| formula | system | theory | remark | result |
|---|---|---|---|---|
| hydroxylated monoclinic HfO2(-111), with 2.3 terminal OH and 2.3 bridging OH per nm² | surface O atom (bonded to 3 Hf, and to Hf of the adsorbate; 1.3 Å below the adsorbate-free surface's top heavy atom) beside the adsorbed product of the step O-Hf(NEt2)3* + H2O → O-Hf(NEt2)2(OH)* + HNEt2 (earlier: Hf(NEt2)4 binds at O-H and loses NEt2 as HNEt2), coverage 0.76 per nm² | r²SCAN ΔSCF on r²SCAN+rVV10 geometries | its lab check passed, but had no case like this; the product may have lower forms | O 1s XPS binding energy referred to the vacuum level of the surface before adsorption and calibrated to a single measured peak 535.09 eV; XPS chemical shift of O 1s from the substrate component -0.12 eV; initial-state component of the O 1s binding energy shift with respect to the substrate line -0.15 eV; final-state (screening) contribution to the O 1s binding energy shift from the substrate line 0.03 eV |
| α-Al₂O₃ (0001) (hydroxylated, bridging OH: 15.3 nm⁻²) | surface O atom (bonded to 2 Al, and to Mo of the adsorbate; level with the adsorbate-free surface's top heavy atom) beside the adsorbed product of the step O-H* + MoOCl4 → O-MoOCl3* + HCl, surface concentration Γ = 0.73 nm⁻² | r²SCAN ΔSCF on r²SCAN+rVV10 geometries | its lab check passed, but had no case like this; the product may have lower forms | O 1s XPS binding energy referred to the vacuum level of the surface before adsorption and calibrated to a single measured peak 534.70 eV; XPS chemical shift of O 1s from the substrate component 0.46 eV; initial-state component of the O 1s binding energy shift with respect to the substrate line 1.20 eV; final-state (screening) contribution to the O 1s binding energy shift from the substrate line -0.74 eV |
| amorphous SiO2 with 4.1 OH per nm² | O atom (in a molecule with no bond to the surface; bonded to H and C; donating an H bond to O) of intact adsorbed EtCOOH, coverage 0.69 per nm² | r²SCAN ΔSCF on r²SCAN+rVV10 geometries | its lab check passed, but had no case like this; one small patch, and a learned potential made the glass; the surface is metastable, as it has a lower form | O 1s XPS binding energy referred to the vacuum level of the surface before adsorption and calibrated to a single measured peak 539.20 eV; XPS chemical shift of O 1s from the substrate component 0.99 eV; initial-state component of the O 1s binding energy shift with respect to the substrate line 0.60 eV; final-state (screening) contribution to the O 1s binding energy shift from the substrate line 0.39 eV |
| bare CoSi2(111), ending in a Si-Co-Si trilayer | O atom (bonded to C; one of 3 alike) of intact adsorbed Co(CO)3(NO), coverage 0.91 per nm² | PBEsol ΔSCF on r²SCAN+rVV10 geometries | its lab check passed, but had no case like this; at best metastable, as a reacted form is lower | O 1s binding energy (referenced to the Fermi level, calibrated to one measured line) 532.88 eV |
| amorphous InGaZnO₄ surface at a coverage of 6.9 OH per nm² | surface O atom (bonded to Zn and Ga, and to Ti of the adsorbate; 0.6 Å below the adsorbate-free surface's top heavy atom) beside the adsorbed product of the step O-H* + Ti(NMe2)4 → O-Ti(NMe2)3* + HNMe2, surface concentration Γ = 0.86 nm⁻² | HSE06 ΔSCF on r²SCAN+rVV10 geometries | its lab check passed, but had no case like this; one small patch, and a learned potential made the glass; the surface is metastable, as it has a lower form; the product may have lower forms | O 1s XPS binding energy referred to the vacuum level of the surface before adsorption and calibrated to a single measured peak 534.43 eV; XPS chemical shift of O 1s from the substrate component -0.11 eV |
| Mo(110), with half a layer of O in threefold hollows (2×1) | O atom (in CO; bonded to C) of reacted W(CO)6 (split into C5O5W (on Mo and O) and CO (on Mo)), coverage 0.89 per nm² | RPBE ΔSCF on r²SCAN+rVV10 geometries | its lab check passed, but had no case like this; other products may be lower | O 1s binding energy (referenced to the Fermi level, calibrated to one measured line) 531.20 eV |
| amorphous HfO₂ sandwiched between two Ru(0001) electrodes | O atom (bonded to 2 Hf at 2.04 to 2.25 Å and 2 Ru at 2.17 to 2.21 Å; 1.7 Å into the amorphous HfO2 from the electrode's outer plane) in a stack | LAK ΔSCF on r²SCAN geometries | atoms' shifts narrowly missed their lab check; one small model of the interface; the stack has a lower, rebuilt form; the oxide's binding energies are probably too high | O 1s binding energy relative to the Fermi level, calibrated to one measured line 530.09 eV |
| bare Cu(111) | O atom (in C4FeO4; bonded to C; one of 4 alike) of reacted Fe(CO)5 (split into C4FeO4 (on Cu) and CO (on Cu)), coverage 1.14 per nm² | PBEsol ΔSCF on r²SCAN+rVV10 geometries | its lab check passed, but had no case like this; other products may be lower | O 1s binding energy (referenced to the Fermi level, calibrated to one measured line) 531.68 eV |
| clean NiAl(110) surface | O atom (bonded to C and Ti) of intact adsorbed Ti(OMe)4, surface concentration Γ = 1.08 nm⁻² | PBEsol ΔSCF on r²SCAN+rVV10 geometries | its lab check passed, but had no case like this | O 1s binding energy (referenced to the Fermi level, calibrated to one measured line) 531.39 eV |
| fluorinated bixbyite In₂O₃(111) with a bridging fluorine density of 3.4 × 10¹⁴ cm⁻² | surface O atom (bonded to 4 In; 2.2 Å below the surface's top heavy atom; one of 3 alike) | PBEsol ΔSCF on r²SCAN+rVV10 geometries | its lab check passed, but had no case like this | O 1s binding energy (referenced to the vacuum level, calibrated to one measured line) 535.32 eV; XPS chemical shift of O 1s from the substrate component -0.26 eV |
| gaseous acetylacetone (enol) (Hacac) | O atom (bonded to C; accepting an H bond from O), isolated molecule | r²SCAN ΔSCF on r²SCAN+rVV10 geometries | - | O 1s binding energy (referenced to the vacuum level, calibrated to one measured line) 537.21 eV; O 1s CLS relative to O coordinated to 2 H in an isolated H₂O molecule -2.69 eV; O 1s initial-state shift vs. O bound to 2 H in H₂O(g) -0.41 eV; final-state relaxation contribution to the O 1s chemical shift from oxygen bonded to 2 hydrogen atoms in the free H₂O molecule -2.28 eV |
| Ti₃AlC–monoclinic HfO₂–Ti₃AlC junction with all three layers (001)-oriented | O atom (bonded to 4 Hf at 2.06 to 2.33 Å; 3.9 Å into the monoclinic HfO2(001) from the electrode's outer plane) in a stack | r²SCAN ΔSCF | atoms' shifts narrowly missed their lab check; one small model of the interface; the stack's own moments are left out; the oxide's binding energies are probably too high | O 1s binding energy relative to the Fermi level, calibrated to one measured line 531.88 eV |
| gaseous tetrakis(isocyanato)silane (Si(NCO)4) | O atom (bonded to C; one of 4 alike), isolated molecule | PBEsol ΔSCF on r²SCAN+rVV10 geometries | - | O 1s binding energy (referenced to the vacuum level, calibrated to one measured line) 540.13 eV; O 1s CLS relative to O coordinated to 2 H in an isolated H₂O molecule 0.22 eV |
| (2×2) phase of fcc-site O on Ir(111) at 1/4 ML coverage | surface O atom (bonded to Ir, and to Si of the adsorbate; 0.8 Å above the adsorbate-free surface's top heavy atom) beside intact adsorbed SiF2, surface concentration Γ = 0.98 nm⁻² | r²SCAN ΔSCF on r²SCAN+rVV10 geometries | its lab check passed, but had no case like this; a bond of the surface opens | O 1s binding energy (referenced to the Fermi level, calibrated to one measured line) 528.89 eV |
| fluorinated anatase TiO2(101), with 5.2 terminal F and 5.2 bridging F per nm² | surface O atom (bonded to 3 Ti; 3.4 Å below the surface's top heavy atom; one of 6 alike) | HSE06 ΔSCF on r²SCAN+rVV10 geometries | its lab check passed, but had no case like this | O 1s binding energy (referenced to the vacuum level, calibrated to one measured line) 537.50 eV; XPS chemical shift of O 1s from the substrate component -0.04 eV |
| amorphous Al2O3 between Mo(110) electrodes with 6.2 more O per nm² | O atom (bonded to 2 Al at 1.73 to 1.84 Å and 1 Mg at 1.93 Å; bonded to the added Mg; 3.8 Å into the amorphous Al2O3 from the electrode's outer plane) at Mg on Al's site (2.5 Å into the amorphous Al2O3 from the electrode's outer plane) in a stack | LAK ΔSCF on r²SCAN geometries | atoms' shifts narrowly missed their lab check; one small model of the interface; the stack has a lower, rebuilt form; the oxide's binding energies are probably too high | O 1s binding energy relative to the Fermi level, calibrated to one measured line 530.88 eV |